Hf2SnGeO8 in Cmm2 | AM05 | calculated band gap 2.51 eV